According to BEEF-vdW, HfVTa2Ge2 in I4mm has an average volume per atom of 17.6 Å³ per atom.
At the r2SCAN+SOC level, MgHfZrZn in P4mm shows an average volume per atom of 20.1 Å³ per atom.
At the PET-MAD-S 1.6 (machine-learned potential) level, La4SbSe2S in Fmmm shows an average volume per atom of 29.3 Å³ per atom.
At the PET-OMat-S (machine-learned potential) level, SrLaTeSe in R3m shows an average volume per atom of 32.5 Å³ per atom.
At the DFT (PBEsol) level, YbPd3Pt2 in Cmmm shows an average volume per atom of 17.3 Å³ per atom.
At the PET-MAD-S 1.6 (machine-learned potential) level, Hg4Zn2Se3S3 in Cm shows an average volume per atom of 25.6 Å³ per atom.
According to PET-OMAD-S (machine-learned potential), In3Ga in Pm-3m has an average volume per atom of 23.8 Å³ per atom.
At the r2SCAN+D3(BJ)-ATM level, V4Pd in Fmmm shows an average volume per atom of 13.4 Å³ per atom.
According to DFT (PBEsol), BaPb7Si4O16 in Pm has an average volume per atom of 15.2 Å³ per atom.
At the DFT (PBEsol) level, MgCd4SeTe4 in Cm shows an average volume per atom of 32.7 Å³ per atom.
At the DFT (PBEsol) level, Y3LuSc4In2N10 in C2 shows an average volume per atom of 12.6 Å³ per atom.
At the DFT (PBEsol) level, InGa2Al3Sb2P4 in P1 shows an average volume per atom of 23.6 Å³ per atom.